an M-phase (P21/c) Hf₀.₅Zr₀.₅O₂ (001) film with 6 layers of metal ions and vacuum on both sides (alternate Hf and Zr planes, 2×1 cell, no passivation, 2 Gd for Hf and 1 V_O per 53 Å² of cell area, dopants in the innermost layers) was studied in LDA on r2SCAN+rVV10 geometries (remark: not checked against measurements), where its solution energy (taking up bixbyite Gd2O3 and giving off monoclinic HfO2) equals 0.445 eV per Gd.